DFT results

r2SCAN+rVV10 predicts that polar orthorhombic ZrO2 (space group 29) with cation-site La at 6.25% and compensating O vacancies on 1.56% of the O sublattice (clamped to the polar phase's (111) plane at +1% biaxial strain, in its own lowest orientation, one quasi-random Zr30La2O63 cell) has an effective coordination number of La of 6.6, a mean bond length of La of 2.404 Å, an effective coordination number of Zr of 6.5, a mean bond length of Zr of 2.149 Å, an effective coordination number of O of 3.3 and a mean bond length of O of 2.154 Å.